First-principles data

We ran transition-state theory on optB88-vdW//r2SCAN+rVV10 (no better than guessing on published processes) on the initial uptake of MoCl5 after the inhibitor aniline (100 Pa; a layer with a one-molecule gap in each cell wherever it stays) on bare C54-TiSi2(001) versus amorphous SiO2 with 4.1 OH per nm² (precursor at 10 Pa) (remark: r2SCAN+rVV10 missed its lab check on sticking probabilities; first steps on ideal surfaces, not a film's selectivity; one patch of a glass that a learned potential made; the limits are for a further step that takes 1 s or no time; the slab has a lower form; this approach missed its lab check on selectivity; uptake on SiO2 may be too low; uptake on TiSi2(001) is rough) and found that its lower limit of log10 of the uptake rate on TiSi2(001) over that on SiO2 (400 °C) is -0.9, its lower limit of log10 of the uptake rate on TiSi2(001) over that on SiO2 (550 °C) is -3.3, its upper limit of log10 of the uptake rate on TiSi2(001) over that on SiO2 (400 °C) is 0.4 and its upper limit of log10 of the uptake rate on TiSi2(001) over that on SiO2 (550 °C) is 1.0.